First-principles data

Ca2Cu4Ga2La [C2/m, No. 12] by r²SCAN => field gradient Vzz (Ca) -1.18 ×10²¹ V/m², field gradient's asymmetry (Ca) 0.96, quadrupole coupling size (Ca) 1.16 MHz, highest NQR line (Ca) 0.224 MHz, field gradient Vzz (La) -10.9 ×10²¹ V/m², field gradient's asymmetry (La) 0.60
In7SiSr2 [P-4m2, No. 115] by r²SCAN => field gradient Vzz (Sr) 0.75 ×10²¹ V/m², field gradient's asymmetry (Sr) 0.62, quadrupole coupling size (Sr) 5.50 MHz, highest NQR line (Sr) 0.888 MHz, field gradient Vzz (Si) -3.49 ×10²¹ V/m², field gradient's asymmetry (Si) 0.00
Fe3MnO24P6Sb2 [P1, No. 1] by r²SCAN+U => field gradient Vzz (Mn) 2.07 ×10²¹ V/m², field gradient's asymmetry (Mn) 0.78, quadrupole coupling size (Mn) 16.5 MHz, highest NQR line (Mn) 4.53 MHz
Fe2O9PtSr3 [P-3m1, No. 164] by r²SCAN+U => field gradient Vzz (Fe) -0.16 ×10²¹ V/m², field gradient's asymmetry (Fe) 0.00
monoclinic CrF3K by r²SCAN+U => field gradient Vzz (K) -0.85 ×10²¹ V/m², field gradient's asymmetry (K) 0.29, quadrupole coupling size (K) 1.24 MHz, highest NQR line (K) 0.630 MHz
HfPd9Sn2 [P4/mmm, No. 123] by r²SCAN => field gradient Vzz (Hf) 1.47 ×10²¹ V/m², field gradient's asymmetry (Hf) 0.00, quadrupole coupling size (Hf) 119 MHz, highest NQR line (Hf) 25.6 MHz, field gradient Vzz (Sn) 0.51 ×10²¹ V/m², field gradient's asymmetry (Sn) 0.00
NaYCoCl6 [P-31c] by r²SCAN+U+rVV10 => field gradient Vzz (Na) -0.061 ×10²¹ V/m², field gradient's asymmetry (Na) 0.00, quadrupole coupling size (Na) 0.152 MHz, highest NQR line (Na) 0.076 MHz, field gradient Vzz (Y) 2.56 ×10²¹ V/m², field gradient's asymmetry (Y) 0.00
Ba2CaSb4Sn2 [C2/m, No. 12] by r²SCAN+rVV10 => field gradient Vzz (Ba) 1.94 ×10²¹ V/m², field gradient's asymmetry (Ba) 0.52, quadrupole coupling size (Ba) 11.1 MHz, highest NQR line (Ba) 5.77 MHz, field gradient Vzz (Ca) -1.59 ×10²¹ V/m², field gradient's asymmetry (Ca) 0.82
CuGa3Sc3 [C2/m, No. 12] by r²SCAN => field gradient Vzz (Cu) 2.96 ×10²¹ V/m², field gradient's asymmetry (Cu) 0.11, quadrupole coupling size (Cu) 15.7 MHz, highest NQR line (Cu) 7.88 MHz
C6H4Br5Mo2S4 [R-3, No. 148] by r²SCAN+rVV10 => field gradient Vzz (Mo) -11.0 ×10²¹ V/m², field gradient's asymmetry (Mo) 0.06, quadrupole coupling size (Mo) 5.86 MHz, highest NQR line (Mo) 1.76 MHz
FeTa2W [P4/mmm, No. 123] by r²SCAN => field gradient Vzz (Ta) 3.98 ×10²¹ V/m², field gradient's asymmetry (Ta) 0.00, quadrupole coupling size (Ta) 305 MHz, highest NQR line (Ta) 65.3 MHz, field gradient Vzz (W) 10.1 ×10²¹ V/m², field gradient's asymmetry (W) 0.00
C4H10Cl2FeN2 [C2/c] by r²SCAN+rVV10 => field gradient Vzz (Cl) -5.81 ×10²¹ V/m², field gradient's asymmetry (Cl) 0.43, quadrupole coupling size (Cl) 11.5 MHz, highest NQR line (Cl) 5.92 MHz